Crystal  Method  Remark  Highest occupied level relative to the bulk VBM [eV]  Lowest unoccupied level minus the bulk CBM [eV]
Σ3 (0001) twin boundary in corundum Al2O3  r²SCAN  from thin grains and few k-points, so it can be tenths of an eV off  0.13  -0.09
the Σ3 (112)[1-10] symmetric tilt grain boundary in rock-salt MgO  r²SCAN  from thin grains and few k-points, so it can be tenths of an eV off  0.25  -1.28
Σ19 (116)[1-10] symmetric tilt grain boundary in diamond-cubic Si  PBEsol  from thin grains and few k-points, so it can be tenths of an eV off; a lower structure may exist; may depend on the cell's size  -0.09  -0.01
the Σ3 (11-1)/(-1-15)[1-10] asymmetric tilt grain boundary in diamond-cubic C  r²SCAN  from thin grains and few k-points, so it can be tenths of an eV off; the two grains' band edges are offset, which narrows the gap; a lower structure may exist; the boundary was relaxed in a higher electronic state  -0.10  -2.56
(411) twin boundary in rutile SnO2  r²SCAN  from thin grains and few k-points, so it can be tenths of an eV off; the two grains' band edges are offset, which narrows the gap; a lower structure may exist  0.51  -0.09
β-Ga2O3 (-112) twin boundary  r²SCAN  from thin grains and few k-points, so it can be tenths of an eV off; the two grains' band edges are offset, which narrows the gap  -0.04  0.10